DFT results

NaCo2AuO4 (space group P-6m2), temperature: 300 by r2SCAN+U => average lattice thermal conductivity of the isotopically pure crystal at 300 K (BTE, r2SCAN+U) 39.49 W/(m·K), mean fractional phonon linewidth ⟨Γ/ω⟩ at T = 300 K from r²SCAN+U 0.6 %, κC/(κP + κC) at T = 300 K (r2SCAN+U phonon BTE) 0.0 %, r2SCAN+U BTE 4ph share of heat-carrying phonon scattering at T = 300 K 9 %, phonon mean free path at 50% cumulative lattice thermal conductivity at 300 K (BTE, r2SCAN+U) 46.7 nm